Simulation summary

## amorphous In-Ga-Zn oxide (In:Ga:Zn = 3:1:1), O atom (bonded to 3 In; 2.66 Å from the defect) at interstitial H (charge -1; as H on metal; nearest metals In at 1.9 Å, In at 2.2 Å, Ga at 2.8 Å, Zn at 2.9 Å and In at 2.9 Å)
LAK on r2SCAN geometries results
remark: such values missed their lab check; a learned potential made the glass; usually not the lowest form at this charge
quadrupole coupling C_Q of ¹⁷O: 4.38 MHz

## amorphous 2:3:1 indium-gallium-zinc oxide, O atom (bonded to 1 In and 2 Ga; 2.65 Å from the defect) at interstitial H (charge -1; as H on metal; nearest metals Ga at 1.5 Å, Ga at 2.4 Å, Ga at 2.8 Å, Ga at 3.1 Å and Ga at 3.3 Å)
r2SCAN results
remark: such values missed their lab check; a learned potential made the glass; usually not the lowest form at this charge; includes a lasting rearrangement of the glass
quadrupole coupling C_Q of ¹⁷O: 4.76 MHz
field-gradient asymmetry η: 0.34